Simulation summary

Calculations on AgNaSiF6 in No. 33 with DFT (r2SCAN) yield a volumetric mass density of 3.96 g/cm^3, a formation energy ΔEcp relative to the most competing phases of 5 meV per atom and an atomization energy per atom of 4.44 eV per atom.
With G0W0 with spin-orbit coupling, we obtain for AlInS2 in No. 156 a calculated band gap of 2.0 eV.